DFT results

1. Cs2IrOCl5 in Cmcm: r²SCAN+rVV10 frequency of the uppermost O NQR line 0.187 MHz
2. Ca3Pt6SiB2 in R-3m: r²SCAN frequency of the uppermost B NQR line 0.032 MHz
3. HfTaMn2Ir2Al2 in P-4m2: r²SCAN frequency of the uppermost Ta NQR line 19.3 MHz
4. Fr4RbHg3F12 in Im-3m: r²SCAN frequency of the uppermost Hg NQR line 72.7 MHz
5. CrCoPt2 in I4/mmm: r²SCAN frequency of the uppermost Co NQR line 7.94 MHz, principal EFG component Vzz at the Pt site 5.72 ×10²¹ V/m², platinum electric field gradient (EFG) asymmetry parameter 0.36